With DFT (r2SCAN), we obtain for an O atom (bonded to 1 In, 1 Ga and 2 Zn; 2.61 Å from the defect) at an O vacancy (charge +2; the missing O was bonded to 1 In and 2 Ga; nearest metals In at 2.3 Å, Ga at 2.5 Å, Zn at 2.9 Å, Ga at 3.1 Å and Ga at 3.5 Å) in InGaZnO4 (amorphous, low density, 5.53 g/cm³) (remark: such values missed their lab check; a learned potential made the glass) a ¹⁷O QCC (C_Q) of 1.74 MHz and an asymmetry parameter of the nuclear quadrupole interaction of 0.80.

With r2SCAN+rVV10 with HSE06 band edges + a hydrogenic model with r2SCAN's band mass, we obtain for a magnesium interstitial defect (Mg_i) in ordered In0.75Al0.25As (P-43m, no. 215) (ordered alloy, under the most favorable growth conditions for the defect, Δμ_Mg = -0.82 eV relative to the elemental phase) (remark: a lower state may be missing; not checked against measurements) a defect formation energy of the +1 charge state for E_F at the valence band edge of 0.75 eV and a defect formation energy of the 0 charge state for E_F at the valence band edge of 1.78 eV.

Calculations on gadolinium- and scandium-doped Pca2_1 ZrO2 with the two dopants on 6.25% and 6.25% of the cation sites respectively and 3.12% of the O sites vacant for charge compensation (fully relaxed (zero stress), one Zr28Gd2Sc2O62 SQS realization, single ferroelectric domain, Voigt axes 1 ∥ long lattice vector and 3 ∥ P counted from fluorite) with r2SCAN+rVV10 (remark: not checked against measurements; a more distorted form of the stress-free polar phase is lower) yield a piezoelectric stress constant e33 of -1.22 C/m2, a piezoelectric stress constant e31 of -0.54 C/m2, a piezoelectric stress constant e32 of -1.67 C/m2, a piezoelectric stress constant e15 of -0.01 C/m2 and a piezoelectric stress constant e24 of 0.75 C/m2.

With RPBE + defect scattering theory, we obtain for an aluminum antisite on the copper site (Al_Cu) in copper dialuminide (I4/mcm, no. 140) (remark: not checked against measurements) a direction-averaged residual resistivity per atomic percent in the dilute limit of 1.13 μΩ cm per at.%.

With RPBE//rev-vdW-DF2, we obtain for the reaction Ru(Me-amd)2(CO)2(g) + 2 Al(CH3)3(g) → Ru(s) + 2 Al(Me-amd)(CH3)2(g) + C2H6(g) + 2 CO(g) (Me-amd: N,N'-dimethylacetamidinate) (remark: this method missed its lab check, putting depositions too far uphill) an E_elec(products) − E_elec(reactants) of -1.92 eV, a ΔG_rxn (200 °C, each gas at 1 bar) of -3.08 eV, a ΔG_rxn (300 °C, each gas at 1 bar) of -3.32 eV and a ΔG_rxn (400 °C, each gas at 1 bar) of -3.55 eV.

With DFT (r2SCAN), we obtain for Ti-alloyed polar Pca2₁ HfO2 with Ti on 12.5% of cation sites (fully relaxed, single Hf28Ti4O64 SQS) (remark: not checked against measurements) an a lattice parameter of 5.239 angstrom, a b-axis lattice constant of 4.990 angstrom and a cell parameter c of 5.034 angstrom.

With r2SCAN+rVV10//rev-vdW-DF2, we obtain for the reaction Al(CH3CH(CH3)O)(N(CH3)2)* → Al(N(CH3)2)* + CH3CH(CH3)O* on Al-terminated γ-TiAl(110) (remark: this method puts whole depositions too far uphill; the slab's lower magnetic state isn't used) a reaction energy E_rxn, non-interacting separate adsorbates of 0.61 eV.

Calculations on a substrate-free Hf0.5Zr0.5O2 film with a thickness of 8 cation layers, cut parallel to the (101) plane of the polar Pca21 crystal (P ∥ c, alt. Hf/Zr planes, O swapped for NH on both sides, 1 per side per 37 Å²) with one-shot HSE06 on r2SCAN+rVV10 orbitals and geometries (remark: this method missed its lab check; sensitive to the arrangement of H; the k-mesh can miss a band edge) yield an IP (bulk VBM, P⁺ surface) of 6.15 eV and an ionization energy (IE) from the bulk VBM at the face with negative polarization charge of 7.74 eV.